PtBaP (P213, cubic), uniaxially strained by -3% along [111]; PBEsol; a-axis length 6.502 angstrom; ρ 8.790 g cm⁻³; mean distance to the closest neighbouring atom 2.601 angstrom; shortest P–neighbor distance in the first coordination shell 2.333 angstrom; longest P–X distance (X = first-shell neighbor) 2.357 angstrom; strain averaged over the two transverse directions 0.970 %; vs measured: unstrained PtBaP (SrSi2-type derivative, P213): a = 6.533 Å
germanium monosulfide, 2D slab; PBEsol; a-axis length 3.735 angstrom; unit-cell parameter b 4.033 angstrom; mean distance to the closest neighbouring atom 2.375 angstrom; z_max − z_min of the atomic positions 2.422 angstrom
MoZrHf2N4 (P3m1, trigonal), (0001) biaxial strain, ε = +2%; PBEsol; a-axis length 3.101 angstrom; unit cell dimension c 11.22 angstrom; ρ 10.66 g cm⁻³; mean distance to the closest neighbouring atom 2.246 angstrom; shortest Mo–neighbor distance in the first coordination shell 2.219 angstrom; longest Mo–X distance (X = first-shell neighbor) 2.282 angstrom
Mo3WS3Se5 (P3m1, trigonal), (0001) biaxial strain, ε = -1.2%; PBE+D3(BJ); a-axis length 3.188 angstrom; unit cell dimension c 25.09 angstrom; ρ 7.238 g cm⁻³; mean distance to the closest neighbouring atom 2.459 angstrom; shortest S–neighbor distance in the first coordination shell 2.399 angstrom; longest S–X distance (X = first-shell neighbor) 2.408 angstrom
Y2La4O9 (R3, rhombohedral); PBEsol; a-axis length 6.620 angstrom; unit cell dimension c 17.88 angstrom; ρ 6.442 g cm⁻³; mean distance to the closest neighbouring atom 2.326 angstrom; shortest Y–neighbor distance in the first coordination shell 2.218 angstrom; longest Y–X distance (X = first-shell neighbor) 2.248 angstrom
ordered Zr0.5Ti0.5N (P4/mmm, tetragonal); PBEsol; a-axis length 3.120 angstrom; unit cell dimension c 4.394 angstrom; ρ 6.489 g cm⁻³; mean distance to the closest neighbouring atom 2.197 angstrom; shortest Zr–neighbor distance in the first coordination shell 2.197 angstrom; longest Zr–X distance (X = first-shell neighbor) 2.206 angstrom
silicon carbide (P3m1, trigonal), at 1 gigapascals; rev-vdW-DF2; a-axis length 2.789 angstrom; unit cell dimension c 9.752 angstrom; ρ 3.040 g cm⁻³; mean distance to the closest neighbouring atom 1.791 angstrom; shortest Si–neighbor distance in the first coordination shell 1.765 angstrom; longest Si–X distance (X = first-shell neighbor) 1.977 angstrom; vs measured: SiC (4H, P63mc) at ambient pressure: density = 3.2 g/cm³
ReMo2HfS8 (P3m1, trigonal), uniaxially strained by -4.5% along [0001]; PBE+D3(BJ); a-axis length 3.266 angstrom; unit cell dimension c 22.71 angstrom; ρ 6.437 g cm⁻³; mean distance to the closest neighbouring atom 2.428 angstrom; shortest S–neighbor distance in the first coordination shell 2.382 angstrom; longest S–X distance (X = first-shell neighbor) 2.499 angstrom